Simulation summary

formula  system  theory  remark  length of the longest Ti-C bond within the adsorbed species [angstrom]  intramolecular C–C bond length of the adsorbed species [angstrom]  length of the longest Ti-Cl bond within the adsorbed species [angstrom]
TiCpCl3 adsorbed on Si-terminated C54-TiSi2(111) precovered with 13.9 H per nm²  periodic surface cell of 1.36 square nanometres  rev-vdW-DF2  the surface itself rearranges; may include a further rebuilding of the surface  2.37  1.42  2.24